{"compound": "perovskite SrZrO3 with 1 Al for Zr and 1 F for O in 8 formula units", "system": "lowest arrangement found, stress-free, space group P1", "method": "DFT-PBEsol", "remark": "not checked against measurements", "lowest zone-center optical phonon (40-atom cell, no LO-TO splitting) [cm-1]": 65, "highest zone-center optical phonon (40-atom cell, no LO-TO splitting) [cm-1]": 793}
{"compound": "SrZrO3 (perovskite, 8 f.u. cell, 1 Y in place of Zr, 1 F in place of O)", "system": "lowest arrangement found, stress-free, space group P1", "method": "DFT-PBEsol", "remark": "not checked against measurements", "lowest zone-center optical phonon (40-atom cell, no LO-TO splitting) [cm-1]": 61, "highest zone-center optical phonon (40-atom cell, no LO-TO splitting) [cm-1]": 764}
{"compound": "perovskite SrTiO3 with 2 Bi for Sr and 2 Sc for Ti in 8 formula units", "system": "one quasi-random cell, stress-free, space group Cc", "method": "DFT-PBEsol", "remark": "not checked against measurements", "lowest zone-center optical phonon (40-atom cell, no LO-TO splitting) [cm-1]": 41, "highest zone-center optical phonon (40-atom cell, no LO-TO splitting) [cm-1]": 791}
{"compound": "anatase-phase TiO2/SiO2 superlattice with (100) interfaces", "system": "2 and 1 cation planes in turn, stress-free, space group P1", "method": "DFT-PBEsol", "remark": "not checked against measurements", "lowest zone-center optical phonon (36-atom cell, no LO-TO splitting) [cm-1]": 97, "highest zone-center optical phonon (36-atom cell, no LO-TO splitting) [cm-1]": 1156}
{"compound": "Ruddlesden-Popper Sr5Ti4O13 supercell (2 f.u.) in which Pb replaces 2 of the Sr atoms", "system": "lowest arrangement found, stress-free, space group P-1", "method": "DFT-PBEsol", "remark": "not checked against measurements", "lowest zone-center optical phonon (44-atom cell, no LO-TO splitting) [cm-1]": 41, "highest zone-center optical phonon (44-atom cell, no LO-TO splitting) [cm-1]": 814}
{"compound": "rutile TiO2 codoped with 1 Gd_Ti and 1 Ta_Ti per 16 f.u.", "system": "lowest arrangement found, stress-free, space group Cm", "method": "DFT-PBEsol", "remark": "not checked against measurements; the rutile cell can't hold a distortion that may lower it", "lowest zone-center optical phonon (48-atom cell, no LO-TO splitting) [cm-1]": 39, "highest zone-center optical phonon (48-atom cell, no LO-TO splitting) [cm-1]": 820}